Calculated properties

- V2CN [P3m1]: hybrid DFT (HSE06) ΔH_f -0.79 eV per atom
- LaMg2Zn2 [I4/mmm]: DFT (r2SCAN) ΔH_f -0.26 eV per atom
- Y2ScAlN4 [Pmmm]: PET-MAD-S 1.6 (machine-learned potential) ΔH_f -1.64 eV per atom
- CuGeSb [P213]: mBEEF ΔH_f 0.16 eV per atom
- Mo2RuNi [P4/mmm]: OFR2 ΔH_f -0.02 eV per atom
- Al3Bi2SbO6 [C2/m]: hybrid DFT (HSE06) ΔH_f -1.90 eV per atom
- YAuSTe [R-3m]: r2SCAN+D3(BJ) ΔH_f -1.28 eV per atom
- Y3BiS4Se2 [Pm]: rVV10 ΔH_f -1.66 eV per atom
- RbAuS2 [P4/mbm]: r2SCAN+D3(BJ) (remark: doubtful: it includes the strain energy of another functional's geometry) ΔH_f -0.74 eV per atom
- TaMoN2 [Pmn21]: PET-MAD-S 1.6 (machine-learned potential) ΔH_f -0.61 eV per atom
- HfZrTiTe3S3 [P1]: BEEF-vdW ΔH_f -1.14 eV per atom
- SbInF6 [R-3]: DFT (LDA) ΔH_f -2.56 eV per atom
- WRuSi2 [P-6m2]: DFT (r2SCAN) ΔH_f -0.23 eV per atom
- indium(III) phosphate [I41/amd]: SevenNet-0+D3(BJ) (machine-learned potential) ΔH_f -2.10 eV per atom
- Mg2ZrAu4Ge [P4/mmm]: DFT (PBEsol) ΔH_f -0.42 eV per atom
- Sc2PdAl3 [R-3m]: r2SCAN+D3(BJ) ΔH_f -0.76 eV per atom